First-principles data

Compound	Symmetry	Case	Functional	Result
Sr6AgIn	I4/mmm, #139	ε_[110] = +0.75%, uniaxial	r2SCAN meta-GGA	V/N 43.8 Å3/atom
Sn2MgO3	Pmn21, #31	-	MVS	absorption edge at α = 10 μm⁻¹ 2.037 eV; reflectance at 589 nm 25.31 %; RI at 589 nm 2.903; extinction coefficient at 589 nm 0.560; RI at 193 nm 1.642; extinction coefficient at 193 nm 0.853
RuCo2NiAl2	P3m1, #156	at 5 GPa	DFT-LDA	magnetic moment 0.14 μB per atom
Ca2PtSn	Cmc21, #36	-	r2SCAN meta-GGA	ΔH_f -0.88 eV per atom